DFT results

Formula	Symmetry	Case	Functional	Remark	Result
YZrAs	I4/mmm, No. 139	(100) surface, 6.1 Å film	PET-OMAD-S (machine-learned potential)	-	surface formation energy 1.41 J/m2
Sc3Ta2NbC6	C2/m, No. 12	-	DFT-PBEsol	-	mean density of states in a window of roughly ±0.4 eV centred on EF 0.163 states/eV per atom; Hill shear modulus 179.7 GPa; Young's modulus (Voigt–Reuss–Hill average) 433.0 GPa; Hill-averaged Poisson ratio 0.205; longitudinal sound speed in the polycrystalline material 7.780 km s⁻¹; aggregate shear-wave velocity VS 4.739 km s⁻¹
Mn5Si3	P63/mcm	Co substituting for Mn (15-fold site), 1 in 20	DFT-PBEsol	doubtful: the cells may be in different spin or electronic states, so their differences needn't come from the stated change	M_tot per cell 4.767 μB
Sr4Ni8GaSiGe2	Pm, No. 6	-	DFT-PBEsol	-	volume 18.6 A^3/atom